First-principles data

Formula & Space group & System & Theory & Share of the ballistic conductance carried by surface states (over 75% of their weight within 5 Å of the surface) [%] \\
\hline
titanium disilicide & Fddd & freestanding 2.98-nm-thick (001)-oriented thin film, a < b < c setting, 14 atomic layers thick, ordered F adlayer of 5.1 atoms/nm² on the top surface, T = 300 K, transport along [1-10], projected onto atomic spheres & r²SCAN & 3 \\
copper dialuminide & I4/mcm & freestanding 3.11-nm-thick (110)-oriented thin film, [001] transport at 300 K, 29-atomic-layer slab with two Al-terminated surfaces, each cleaved 1.35 Å above the underlying Al layer, top side carrying an ordered N adlayer of 4.9 × 10¹⁴ atoms/cm², from projections onto atom-centered spheres & r²SCAN & 1 \\